Calculated properties

SiH2 adsorbed on Si-terminated Mo3Si(110) precovered with 4.4 Cl per nm², simulation cell of 1.35 nm² in the surface plane
functional: optB88-vdW//rev-vdW-DF2
remark: the same calculation in rev-vdW-DF2 missed its lab check on clean surfaces
formation energy (against SiH4(g) and H2(g)): -1.09 eV
change in adsorption energy from the clean surface (positive if weaker): -0.23 eV